a-HfO2 slab with 6.7 surface OH per nm², reaction O-H* + HfCp(OMe)3 → O-Hf(C5H5)(OMe)2* + MeOH (HfCp(OMe)3 = (cyclopentadienyl)trimethoxohafnium) at a full inhibitor layer of aniline (bound by aniline + OH* → C6H6N* + H2O; 4.2 per nm²), 1.19 nm² cell
functional: ωB97M-V//r2SCAN+rVV10
remark: not checked against measurements; a surface atom is drawn up, over an unknown barrier; one patch of a glass that a learned potential made
reaction energy with the products still adsorbed, referenced to the separated reactants: 0.65 eV
overall reaction energy, separated reactants to separated products: 1.28 eV

bare Cu(111), reaction Ru(EtCp)(dmpd) → Ru(dmpd)* + EtCp* (Ru(EtCp)(dmpd) = (2,4-dimethylpentadienyl)(ethylcyclopentadienyl)ruthenium) at a full inhibitor layer of butanethiol (bound by BuSH → C4H9S* + ½ H2; 6.1 per nm²), 1.48 nm² cell, gas at 10 Pa
functional: transition-state theory on rev-vdW-DF2//r2SCAN+rVV10
remark: not checked against measurements; a surface atom is drawn up, over an unknown barrier; from a constrained structure, not a true saddle; its electronic state is in doubt; with estimated vibrations
decadic logarithm of the rate coefficient in s⁻¹ for reaction out of the adsorbed state at 250 °C: -25.7

unpassivated (111)-oriented CoSi2 with a terminal Si-Co-Si trilayer, reaction MoF6 → MoF5* + F*, 1.10 nm² cell
functional: rev-vdW-DF2//r2SCAN+rVV10
remark: not checked against measurements; a structure isn't fully relaxed; other bonds change too
reaction energy with the products still adsorbed, referenced to the separated reactants: -2.37 eV

clean tungsten (110) surface, HfCl4 adsorbed on a full inhibitor layer of 1-octanethiol (bound by OctSH → C8H17S* + ½ H2; 6.1 per nm²), less one molecule per cell,, 1.48 nm² cell
functional: optB88-vdW//r2SCAN+rVV10
remark: not checked against measurements
molecular ΔE_ads (negative for binding): -0.42 eV

TiN(111) with a complete layer of O on the next layer's N sites and H on every third O, carrying the product of O-H* + MoOCl4 → O-MoOCl3* + HCl, reaction MoOCl3* + H2 → MoHCl3(OH)*, 0.93 nm² cell, gas at 10 Pa
functional: transition-state theory on optB88-vdW//r2SCAN+rVV10
remark: not checked against measurements; other bonds change too; the precursor's own reaction is doubtful; the product can fall back, so it assumes a further step that takes 1 s; with estimated vibrations
common logarithm of the net per-site reaction rate in s⁻¹ at 150 °C, competition from other reactions ignored: -15.6
common logarithm of the net per-site reaction rate in s⁻¹ at 250 °C, competition from other reactions ignored: -14.7
common logarithm of the net per-site reaction rate in s⁻¹ at 350 °C, competition from other reactions ignored: -14.2
common logarithm of the net per-site reaction rate in s⁻¹ at 450 °C, competition from other reactions ignored: -13.8

bare Ru(0001), reaction C12H28NSi* → CH2* + C11H26NSi* at a full inhibitor layer of (dimethylamino)dimethyl(octyl)silane (bound by SiMe2(nOct)(NMe2) → SiC12H28N* + ½ H2; 1.9 per nm²), 1.57 nm² cell
functional: r2SCAN+rVV10
remark: some of the layer's molecules broke further as it was packed; the reference surface relaxed to a lower form
d_TS(Si–C) of the bond cleaved in the reaction: 2.10 angstrom
lower bound on ν_imag of the transition state: 124 cm^-1
zero-point energy correction to the activation energy: -0.04 eV

bare WC(0001) with an outermost W layer, reaction Ru(dmbd)(CO)3 → Ru(dmbd)(CO)2* + CO* (Ru(dmbd)(CO)3 = tricarbonyl(2,3-dimethylbutadiene)ruthenium), 0.88 nm² cell
functional: RPBE//r2SCAN+rVV10
remark: not checked against measurements; other bonds change too
reaction energy before product desorption, relative to the separated reactants, with the surface annealed: -2.26 eV

clean molybdenum (110) surface, (tert-butylimido)tris(dimethylamido)tantalum adsorbed on a full inhibitor layer of (dimethylamino)trimethylsilane (bound by SiMe3(NMe2) → SiC5H14N* + ½ H2; 2.0 per nm²), less one molecule per cell,, 1.54 nm² cell
functional: transition-state theory on rev-vdW-DF2//r2SCAN+rVV10
remark: not checked against measurements; with estimated vibrations
Arrhenius parameter E_a of molecular desorption at 250 °C: 2.32 eV
base-10 logarithm of the rate constant for desorption of the intact molecule in s⁻¹ at 150 °C: -4.5
base-10 logarithm of the rate constant for desorption of the intact molecule in s⁻¹ at 250 °C: 0.8
base-10 logarithm of the rate constant for desorption of the intact molecule in s⁻¹ at 350 °C: 4.4